Computed values

At the r2SCAN+SOC level, neutral In_{Te} in In₇Te (space group Fm3̄m) (32-atom simulation cell, Te-rich chemical potentials) (remark: doubtful: it includes the strain energy of another functional's geometry) shows an E_f of 0.28 eV.